First-principles data

BaSb2O6 in P-31m, neutral Sb vacancy, 27-atom cell / DFT-PBEsol / total magnetic moment per cell: 5 μB / largest local spin magnetic moment μ_spin: 0.574 μB
Al2CS in #160, (11-20)-oriented surface, 8.6 Å thin film / DFT-r2SCAN / EA: 3.86 eV
zinc germanium dinitride in #160, (11-20)-oriented surface, 9.7 Å thin film / rSCAN / computed smallest direct gap: 0.408 eV; vs experimental value: bulk ZnGeN2 (Pna21): band gap = 3.2 eV
gold, thin film exposing the (111) face, thickness ~7 Å, Ni replacing the outermost Au atoms / DFT-PBEsol / workfunction: 4.87 eV